DFT results

Calculations on InSbSeTe2 (R3m) with PET-MAD-S 1.6+D3(BJ) (machine-learned potential) yield a bulk modulus K of 30 GPa.

Calculations on Ti2NbAl3 (P-3m1) with DFT (PBE) (remark: doubtful: it includes the strain energy of another functional's geometry) yield a formation energy from the elements of -0.27 eV per atom.

Calculations on neutral V_{B} in YB6 (Pm-3m) (28 atoms per supercell) with DFT-LDA yield a density of states within about 0.4 eV of the Fermi energy of 0.154 states/eV per atom.

Calculations on Nb3VC2N2 (P3m1) with r²SCAN+rVV10 yield a density of states within about 0.4 eV of the Fermi energy of 0.529 states/eV per atom.

With r2SCAN meta-GGA, we obtain for GaB5Sb5As (Cm) an enthalpy of mixing ΔH_mix from the Cm end members GaB5As6 and GaB5Sb6 of 21.76 meV/atom.

Calculations on GaAlO3 (R3c) with DFT (PBEsol) yield a length of lattice vector a of 4.883 Å, a lattice constant c of 13.18 Å, a ρ of 5.297 g/cm³, a mean nearest-neighbour distance of 1.883 Å and a shortest interatomic distance d_min of 1.875 Å.

Calculations on Sb_{Si} (site 4 of 5) in Ge7Si5 (P3m1) (site fraction 1/15) with PET-OMat-S (machine-learned potential) yield an energy of substitution of 0.64 eV.

Calculations on Bi7SbTe12 (R3m) with DFT-LDA yield an enthalpy of mixing ΔH_mix from the R-3m end members Bi2Te3 and Sb2Te3 of 0.787 meV/atom.